DFT results

r²SCAN+rVV10//rev-vdW-DF2 run on c-[C(CHC)CCHCHCH]* + O* → c-[C(CHC)CCCHCH]* + OH* on Ru(0001) (remark: the same calculation in rev-vdW-DF2 missed its lab check) finished: activation barrier from the separately adsorbed reactants = 1.75 eV
r²SCAN run on polar o-HfO₂ with 6.25% of the cations replaced by Al and 1.56% of the O sites left vacant as compensation, at zero stress, single quasirandom Hf₃₀Al₂O₆₃ supercell without domain walls, tensor axes: 1 long axis, 3 along P (P = 0 in fluorite) (remark: not checked against measurements) finished: elastic constant C44 = 77 GPa, elastic constant C55 = 61 GPa, elastic constant C66 = 103 GPa
HSE06-D3(BJ)//r²SCAN+rVV10 run on Si(100)-(2×1), with one H on each dimer atom, etch step (*Si)2SiF2 + HF(g) + HF(g) → (*Si)SiF3 + *SiH + HF(g) (HF breaking the Si-Si back bond, with a second HF as the proton's relay; once the site has reacted with 1 HF), 1.18 nm² cell (remark: not checked against measurements) finished: co-adsorption energy of both molecules before reaction (negative if bound) = -0.60 eV
ωB97X-D3(BJ) run on gaseous BaI2⁺, doublet, rearranged, cation of: barium diiodide finished: harmonic wavenumber (mode 1 of 3 in ascending order) = 115 cm-1, harmonic wavenumber (mode 2 of 3 in ascending order) = 129 cm-1, harmonic wavenumber (mode 3 of 3 in ascending order) = 185 cm-1